We ran r2SCAN-D4/SMD//B3LYP-D4 on the aqueous cleavage of the Hf-O bond of Hf(OH)3-OAl(OH)2(H2O) (a cluster model of doped or mixed HfO2) by HF2⁻ (3 further explicit waters, etchant at 1 mol/L, a path on which the metal first binds the new group) (remark: this method missed its lab check; the metal has fewer neighbors than in many solids, so may react far more easily than its film; the metal may hold too few waters; ωB97M-V's barriers on metals are below measured ones; forms with a further bridge, which can be much lower, were left out) and found that its Gibbs energy barrier at 25 °C (largest rise from the reactants or any minimum reached first) is 53.4 kJ/mol and its log10 of the Eyring rate per bond in s⁻¹ (25 °C, 1 mol/L of etchant) is 3.4.

We ran PBE0-D3(BJ)/SMD//B3LYP-D4 on the breaking of the silicon-silicon bond in Si(SiH3)2(OH)-SiH3 (a molecular model of silicon) by HF under aqueous conditions (plus 6 explicit H2O, etchant conc. 1 M, proceeding associatively on a path other than the lowest found) (remark: this method missed its lab check) and found that its Gibbs energy barrier at 25 °C (largest rise from the reactants or any minimum reached first) is 100.4 kJ/mol.

We ran ωB97M-V/SMD//B3LYP-D4 on the aqueous cleavage of the Ga-O bond of [Ga(OH)3-OSi(OH)3]⁻ (a cluster model of a silicate of Ga) by water (extra explicit H2O: 3, medium: pure water, reaction: hydrolysis) (remark: this method missed its lab check; the metal has fewer neighbors than in many solids, so may react far more easily than its film; the metal may hold too few waters; ωB97M-V's barriers on metals are below measured ones; forms with a further bridge, which can be much lower, were left out) and found that its Gibbs energy barrier at 25 °C (largest rise from the reactants or any minimum reached first) is 72.7 kJ/mol and its log10 of the Eyring rate per bond in s⁻¹ (25 °C, in pure water) is 0.1.

We ran PBE0-D3(BJ)/SMD//B3LYP-D4 on OH⁻-induced splitting of Si(SiH3)2(OH)-GeH3 (SiGe model cluster) at its Si–Ge bond under aqueous conditions (extra explicit H2O: 3, etchant: 1 mol/L, pathway: direct, no adduct) (remark: this method missed its lab check; ωB97M-V's barriers for Ge and SiGe are far above those from measured etch rates) and found that its Gibbs energy barrier at 25 °C (largest rise from the reactants or any minimum reached first) is 64.4 kJ/mol and its log10 of the Eyring rate per bond in s⁻¹ (25 °C, 1 mol/L of etchant) is 1.5.

We ran r2SCAN-D4/SMD//B3LYP-D4 on the wet-etch step in which HCl in water breaks the In-Sb bond of the InSb cluster model InCl2(H2O)-SbH2 (microsolvated by 3 additional waters, etchant at 1 mol L⁻¹ with its components already associated, alternative to the lowest-energy path found, new group first adds to the metal) (remark: this method missed its lab check; the metal has fewer neighbors than in many solids, so may react far more easily than its film; the metal may hold too few waters; ωB97M-V's barriers on metals are below measured ones) and found that its Gibbs energy barrier at 25 °C (largest rise from the reactants or any minimum reached first) is 81.3 kJ/mol.

When the rupture of the Ge–H bond of the Ge model cluster GeH(GeH3)2–H by NH3(aq) (with 3 extra explicit water molecules and 1 M etchant, via a direct route with no adduct, other than the lowest route identified) is calculated with PBE0-D3(BJ)/SMD//B3LYP-D4 (remark: this method missed its lab check; ωB97M-V's barriers for Ge and SiGe are far above those from measured etch rates), the Gibbs energy barrier at 25 °C (largest rise from the reactants or any minimum reached first) is 165.1 kJ/mol.

When the aqueous cleavage of the Ge-Ge bond of GeH3-GeH3 (a cluster model of germanium) by HF2⁻ (extra explicit H2O: 3, etchant: 1 mol/L, pathway: direct, no adduct) is calculated with ωB97M-V/C-PCM//B3LYP-D4 (remark: this method missed its lab check; rough, as its top isn't a saddle; ωB97M-V's barriers for Ge and SiGe are far above those from measured etch rates), the Gibbs energy barrier at 25 °C (largest rise from the reactants or any minimum reached first) is 146.7 kJ/mol and the log10 of the Eyring rate per bond in s⁻¹ (25 °C, 1 mol/L of etchant) is -12.9.

When hydrolytic Ge–F scission in Ge(OH)3-F by H3O⁺ under acidic aqueous conditions (3 added explicit waters, c(etchant) = 1 mol/L, along the associative path) is calculated with ωB97M-V/C-PCM//B3LYP-D4 (remark: this method missed its lab check; probably too high, as the hydronium must stay beside the bond), the Gibbs energy barrier at 25 °C (largest rise from the reactants or any minimum reached first) is 72.1 kJ/mol and the log10 of the Eyring rate per bond in s⁻¹ (25 °C, 1 mol/L of etchant) is 0.2.

We ran PBE0-D3(BJ)/SMD//B3LYP-D4 on the aqueous cleavage of the Ge-Sn bond of Ge(OH)3-SnH3 (a cluster model of GeSn) by F⁻ (3 further explicit waters, etchant at 1 mol/L, an alternative to the lowest path found, associative path) (remark: this method missed its lab check) and found that its Gibbs energy barrier at 25 °C (largest rise from the reactants or any minimum reached first) is 121.8 kJ/mol.

When Si-H bond cleavage in Si(GeH3)2(OH)-H (a cluster model of SiGe) by F⁻ in aqueous solution (plus 3 explicit H2O, etchant conc. 1 M, proceeding associatively on a path other than the lowest found) is calculated with ωB97M-V/C-PCM//B3LYP-D4 (remark: this method missed its lab check), the Gibbs energy barrier at 25 °C (largest rise from the reactants or any minimum reached first) is 77.1 kJ/mol.

We ran DLPNO-CCSD(T)/CBS//B3LYP-D4 plus ωB97M-V/SMD solvation on the reaction of the OH⁻ ion with Si(GeH3)(OH)2-H (a cluster model of SiGe) in water that breaks the Si-H bond (3 added explicit waters, c(etchant) = 1 mol/L, along the associative path) (remark: this method missed its lab check) and found that its Gibbs energy barrier at 25 °C (largest rise from the reactants or any minimum reached first) is 55.0 kJ/mol and its log10 of the Eyring rate per bond in s⁻¹ (25 °C, 1 mol/L of etchant) is 3.2.

When the HF-induced splitting of the Si–N bond in a water-solvated silicon nitride cluster (Si(NH2)2(OH)-N(SiH3)2) (plus 3 explicit H2O, etchant conc. 1 M, proceeding associatively on a path other than the lowest found) is calculated with r2SCAN-D4/SMD//B3LYP-D4 (remark: this method missed its lab check; ωB97M-V's Si-N barriers are far below those from measured etch rates), the Gibbs energy barrier at 25 °C (largest rise from the reactants or any minimum reached first) is 79.9 kJ/mol.

When Si-N bond breaking by OH⁻ (aqueous, SiO_xN_y cluster model Si(NHSiH3)(OSiH3)(OH)-NHSiH3) (3 added explicit waters, c(etchant) = 1 mol/L, along the associative path) is calculated with LC-ωPBE-D3(BJ)/SMD//B3LYP-D4 (remark: this method missed its lab check; ωB97M-V's Si-N barriers are far below those from measured etch rates), the Gibbs energy barrier at 25 °C (largest rise from the reactants or any minimum reached first) is 47.0 kJ/mol and the log10 of the Eyring rate per bond in s⁻¹ (25 °C, 1 mol/L of etchant) is 4.6.

When the reaction of HF(aq) with the low-k SiOCH model cluster Si(CH3)(OH)2-OH that cleaves the Si–O bond (plus 3 explicit H2O, etchant conc. 1 M, proceeding associatively on a path other than the lowest found) is calculated with DLPNO-CCSD(T)/CBS//B3LYP-D4 plus ωB97M-V/SMD solvation (remark: this method missed its lab check), the Gibbs energy barrier at 25 °C (largest rise from the reactants or any minimum reached first) is 84.6 kJ/mol.

When nucleophilic attack by F⁻(aq) on the SiON model cluster Si(OSiH3)2(NH2)-OSiH3 with rupture of the Si–O bond (plus 3 explicit H2O, etchant conc. 1 M, proceeding associatively on a path other than the lowest found) is calculated with PBE0-D3(BJ)/SMD//B3LYP-D4 (remark: this method missed its lab check), the Gibbs energy barrier at 25 °C (largest rise from the reactants or any minimum reached first) is 86.6 kJ/mol.

We ran r2SCAN-D4/SMD//B3LYP-D4 on OH⁻-induced splitting of InCl2(H2O)-PH2 (InP model cluster) at its In–P bond under aqueous conditions (3 extra explicit H2O, [etchant] = 1 M, hydrolysis pathway) (remark: this method missed its lab check; the metal has fewer neighbors than in many solids, so may react far more easily than its film; the metal may hold too few waters; ωB97M-V's barriers on metals are below measured ones) and found that its Gibbs energy barrier at 25 °C (largest rise from the reactants or any minimum reached first) is 82.7 kJ/mol and its log10 of the Eyring rate per bond in s⁻¹ (25 °C, 1 mol/L of etchant) is -1.7.

When the aqueous cleavage of the Si-N bond of Si(OH)2-NH in the ring Si(OH)2NH(SiH2NH) (a cluster model of silicon nitride) by HF with H3O⁺ (associative mechanism, not the lowest pathway located, 3 additional explicit waters, preformed etchant complex at 1 mol/L) is calculated with LC-ωPBE-D3(BJ)/SMD//B3LYP-D4 (remark: this method missed its lab check; rough, as a constrained structure stands in for a saddle; ωB97M-V's Si-N barriers are far below those from measured etch rates), the Gibbs energy barrier at 25 °C (largest rise from the reactants or any minimum reached first) is 15.6 kJ/mol.

When the two-HF pathway for Si–N cleavage of the silicon nitride model cluster Si(NH2)3-NH2 in water (3 extra explicit H2O, [preassociated etchant] = 1 M, associative mechanism) is calculated with ωB97M-V/C-PCM//B3LYP-D4 (remark: this method missed its lab check; ωB97M-V's Si-N barriers are far below those from measured etch rates), the Gibbs energy barrier at 25 °C (largest rise from the reactants or any minimum reached first) is 32.2 kJ/mol and the log10 of the Eyring rate per bond in s⁻¹ (25 °C, 1 mol/L of preassociated etchant) is 7.2.

We ran r2SCAN-D4/SMD//B3LYP-D4 on the aqueous cleavage of the Si-Si bond of Si(SiH3)(OH)F-SiH3 (a cluster model of silicon) by F⁻ (3 further explicit waters, etchant at 1 mol/L, associative path) (remark: this method missed its lab check) and found that its Gibbs energy barrier at 25 °C (largest rise from the reactants or any minimum reached first) is 40.3 kJ/mol and its log10 of the Eyring rate per bond in s⁻¹ (25 °C, 1 mol/L of etchant) is 5.7.

When the wet-etch step in which HF in water breaks the Si-O bond of the SiO2 cluster model Si(OSiH3)(OH)2-OH (3 added explicit waters, c(etchant) = 1 mol/L, along the associative path) is calculated with r2SCAN-D4/SMD//B3LYP-D4 (remark: this method missed its lab check), the Gibbs energy barrier at 25 °C (largest rise from the reactants or any minimum reached first) is 47.3 kJ/mol and the log10 of the Eyring rate per bond in s⁻¹ (25 °C, 1 mol/L of etchant) is 4.5.

We ran r2SCAN-D4/SMD//B3LYP-D4 on the breaking of the silicon-silicon bond in Si(SiH3)3-SiH3 (a molecular model of silicon) by HF under aqueous conditions (with 3 extra explicit water molecules and 1 M etchant, via a direct route with no adduct, other than the lowest route identified) (remark: this method missed its lab check) and found that its Gibbs energy barrier at 25 °C (largest rise from the reactants or any minimum reached first) is 150.3 kJ/mol.

We ran PBE0-D3(BJ)/SMD//B3LYP-D4 on Ga–O bond cleavage by F⁻ in the gallium silicate cluster model Ga(OH)2(H2O)-OSi(OH)3 in aqueous solution (with 3 extra explicit water molecules and 1 M etchant, route where the new group first attaches to the metal) (remark: this method missed its lab check; the metal has fewer neighbors than in many solids, so may react far more easily than its film; the metal may hold too few waters; ωB97M-V's barriers on metals are below measured ones; forms with a further bridge, which can be much lower, were left out) and found that its Gibbs energy barrier at 25 °C (largest rise from the reactants or any minimum reached first) is 54.4 kJ/mol and its log10 of the Eyring rate per bond in s⁻¹ (25 °C, 1 mol/L of etchant) is 3.3.

We ran r2SCAN-D4/SMD//B3LYP-D4 on the aqueous cleavage of the Si-O bond of Si(CH2Cl)(OH)2-OSiH3 (a cluster model of a low-k film or a silane's monolayer) by HF with H3O⁺ (3 further explicit waters, etchant at 1 mol/L, its parts already together, a second alternative to the lowest path found, associative path) (remark: this method missed its lab check; the vibrations don't confirm a saddle) and found that its Gibbs energy barrier at 25 °C (largest rise from the reactants or any minimum reached first) is 75.2 kJ/mol.

When the reaction of the OH⁻ ion with GeH(SiH3)(OH)-H (a cluster model of SiGe) in water that breaks the Ge-H bond (plus 3 explicit H2O, etchant conc. 1 M, proceeding associatively on a path other than the lowest found) is calculated with r2SCAN-D4/SMD//B3LYP-D4 (remark: this method missed its lab check; ωB97M-V's barriers for Ge and SiGe are far above those from measured etch rates), the Gibbs energy barrier at 25 °C (largest rise from the reactants or any minimum reached first) is 91.5 kJ/mol.